Calculated properties

| formula | symmetry | system | theory | remark | result |
|---|---|---|---|---|---|
| amorphous oxide of In and Ga in the atomic ratio 1:2 | - | Ga atom (bonded to 5 O; 3.20 Å from the defect) at an O vacancy holding one H (charge -1; as H on metal; the missing O was bonded to 1 In and 2 Ga; nearest metals Ga at 1.6 Å, In at 1.7 Å, Ga at 2.1 Å, Ga at 3.2 Å and Ga at 3.8 Å) | r2SCAN | not checked against measurements; a learned potential made the glass; metals trap two of the electrons, and in HSE06 such forms are almost never as stable as charge +1; without the cell's charged background, about 0.2 eV higher per unit of positive charge; with the core hole its sign may differ | initial-state gallium 1s core-electron binding energy minus its mean value in the film without defects 0.08 eV; Ga 1s binding energy shift in the initial-state approximation, relative to the same atom without the defect -0.05 eV |
| Si replacing C near the SiO₂/4H-SiC interfaces on both polar faces (model 3) | - | 0.7 Å deep in 4H-SiC from interface 1, SiO₂ on the (0001) Si face, 4-fold Si-coordinated site | HSE06 | one site in one model; this method missed its lab check; includes rebonding | 1D configuration coordinate offset ΔQ, charge states +2/0 7.1 amu^½ Å |
| magnesia (MgO) | - | Ti-vacancy pair (Ti_Mg–v_O), charge +1, spin 1/2, about C2v symmetry, nucleus: Ti with 5 O at 2.01 to 2.13 Å, part of the defect and with the most spin | HSE06 | - | spin density integrated over the atom's Voronoi cell 0.920 electrons; atomic s spin population ρ_s (PAW sphere) 0.008 electrons; p contribution to the site's PAW-sphere spin magnetisation 0.009 electrons; d contribution to the site's PAW-sphere spin magnetisation 0.852 electrons |
| the reaction RhCl(CO)2* → RhCl(CO)* + CO* on Si-terminated MnP-type RhSi(011) (axes b < a < c) precovered with 12.6 H per nm² | - | 1.58 nm² cell | harmonic transition-state theory on rev-vdW-DF2 | this method missed its lab check on clean surfaces' barriers; the layer rearranges into a higher form than its reference, and a lower one may exist; it may split as it lands; the barrier may be too high, as the path starts above the reactants' lowest state; the saddle has no imaginary mode on a rigid slab; may be too fast, as any rise to the separated fragments isn't counted | log10 of the forward rate constant in s⁻¹ at 200 °C -1.7; log10 of the forward rate constant in s⁻¹ at 300 °C 0.7; log10 of the forward rate constant in s⁻¹ at 400 °C 2.5 |
| monoclinic hafnium dioxide | No. 14 | Al-Ta pair (Al_Hf–Ta_Hf), ground-state structure at each charge state q | HSE06 | not checked against measurements | change in defect formation energy at -1.5% volumetric strain under hydrostatic deformation, charge state 0 -161 meV; change in defect formation energy at +1.5% volumetric strain under hydrostatic deformation, charge state 0 163 meV; change in defect formation energy at -2% biaxial strain in the (001) plane for charge state 0 -556 meV; change in defect formation energy at +2% biaxial strain in the (001) plane for charge state 0 429 meV; formation energy change ΔE_form of the defect in charge state 0 (uniaxial stress ∥ [100], -1% strain) -58 meV; formation energy change ΔE_form of the defect in charge state 0 (uniaxial stress ∥ [100], +1% strain) 62 meV |
| gas-phase reaction CH3CH2N(CH3)CH3 → N(CH3)2 + C2H5 | - | - | a collision-limit estimate on CCSD(T)//PBE0-D3(BJ) with Lindemann falloff | not checked against measurements | common logarithm of an upper bound to k in s⁻¹ at 300 °C, N₂ bath gas at 100 Pa -9.4 |
| amorphous As₂Se₃ network | - | reaction As-Se + HF → As-F + H-Se of one molecule with one As-Se bond, for the bond with the lowest-energy transition state found | r2SCAN+rVV10 | barely checked against measurements; a learned potential made the glass; probably about 0.2 eV too low, to judge by coupled cluster on molecules | activation energy relative to the molecule's lowest-energy state next to the bond 0.82 eV |
| gallium(III) arsenide (GaAs) | - | Si-Zn pair (Si_As–Zn_Ga), charge 0, atom: Ga with 1 Si at 2.38 Å and 3 As at 2.46 to 2.50 Å, 2.4 Å from the defect | HSE06 ΔSCF on r2SCAN geometries | such values missed their lab check, which had only other elements; one k-point can split like atoms by about 0.3 eV; less sure, as charge may have moved towards the hole | Ga 2p XPS chemical shift relative to the defect-free host -0.38 eV |
| rock salt Al0.75Sc0.25N with Hf on 4.17% of the cation sites and C on 4.17% of the anion sites | - | stress-free, one quasi-random Al34Sc12Hf2C2N46 cell | LDA | the same calculation in r2SCAN+rVV10 missed its lab check | ΔE relative to wurtzite 54.2 meV per formula unit |
| RuO₄* → RuO₃* + O* on Ru(101̄5) precovered with 8.9 NH/nm² | - | slab cell with a surface area of 1.35 nm² | harmonic transition-state theory on RPBE//rev-vdW-DF2 | the layer rearranges into a higher form than its reference, and a lower one may exist; no saddle, as the path falls straight to the products; may be too fast, as any rise to the separated fragments isn't counted; further bonds break past the saddle | log10 of the forward rate constant in s⁻¹ at 200 °C 6.9; log10 of the forward rate constant in s⁻¹ at 300 °C 7.8; log10 of the forward rate constant in s⁻¹ at 400 °C 8.5; log₁₀ of the reaction probability per gas-surface collision at 300 °C, without blocking by the layer 0.0 |
| NbI₅ + HN(CH₃)₂ → Nb(N(CH₃)₂)I4 + HI (protonolysis, gas phase) | - | - | PW6B95-D3(BJ)//ωB97X-D3(BJ) | the same calculation in ωB97M-V missed its lab check on activation energies; one step's saddle wasn't found in DFT | enthalpy of the singlet transition state for step 2 of 2 relative to the separated reactants at 298 K 18.4 kJ mol⁻¹ |
| gas-phase dissociative electron attachment e⁻ + SbMe2Ph → SbMePh + CH3⁻ | - | - | B2GP-PLYP-D3(BJ)//ωB97X-D3(BJ) | not checked against measurements | thermochemical threshold at 0 K 2.49 eV |
| SiO₂ (amorphous, surface OH: 4.1 nm⁻²) | - | band of the bend of OH bonded to Si (one mode per cell) at the reacting site after the step O-H* + O-SiMe2(NMe2)* → (O)2SiMe2* + HNMe2 (earlier: SiMe2(NMe2)2 binds at O-H and loses NMe2 as HNMe2), 1.5 nm² per periodic cell | rev-vdW-DF2 | such values missed their lab check in r2SCAN+rVV10; one small patch, and a learned potential made the glass; the product may have lower forms | harmonic frequency ω 830 cm-1 |
| Sn adatom on Cu(100) | - | - | RPBE | the same calculation in r2SCAN+rVV10 missed its lab check on barriers | adatom migration barrier for hopping in the most favourable direction 0.429 eV; activation energy for adatom exchange with a surface atom 0.705 eV |
| β-Si3N4(0001) with 6.0 NH2 and 6.0 NH per nm² | - | C atom (in a molecule with no bond to the surface; bonded to 3 C and Hf; one of 2 alike) of intact adsorbed Hf(MeCp)2Me(OMe), coverage 0.67 per nm² | r2SCAN ΔSCF on r2SCAN+rVV10 geometries | its lab check passed, but had no case like this | binding energy E_b of the carbon 1s level with respect to the vacuum level of the surface without adsorbates (calibrated to one measured line) 288.98 eV |
| dimerized Ge(100) slab (2×1 reconstruction, one terminal H per dimer atom) | - | band of the antisymmetric Si-C stretch of CH3 bonded to Si (mixed with the rock of CH3 bonded to Si; 2 modes per cell) at the reacting site after the step Ge-H* + SiMe3(NMe2) → Ge-SiMe3* + HNMe2, 1.3 nm² per periodic cell | PBEsol | not checked against measurements; the product may have lower forms | IR intensity per cell from the dynamic dipole normal to the surface 0.1 km/mol |